Computed values

Formula  System  Functional  Remark  ΔE_r (each adsorbed species calculated separately) [eV]
dissociation of adsorbed Al(Me-amd)(C₂H₅)₂ into adsorbed Al(C₂H₅)₂ and adsorbed Me-amd on the Al/Ru-terminated (110) surface of RuAl  Me-amd: N,N'-dimethylacetamidinate  optB88-vdW//rev-vdW-DF2  this method puts whole depositions too far uphill  0.02
CHNH₂* → CNH₂* + H* on Al/Cu-terminated η2-CuAl(001) (axes b < c < a)  -  RPBE//rev-vdW-DF2  not checked against measurements  1.06
the reaction Hf(N(CH3)2)(NH2)(Cp)* → Hf(HN(CH3)2)Cp(NH)* on Hf/N-terminated HfN(100)  -  rev-vdW-DF2  this method puts whole depositions too far uphill  1.35
F transfer from adsorbed SiF₂ to the Si/Ti-terminated C54-TiSi₂(131) surface (unit cell with a < b < c) to give SiF* and F*  -  optB88-vdW//rev-vdW-DF2  not checked against measurements  -0.37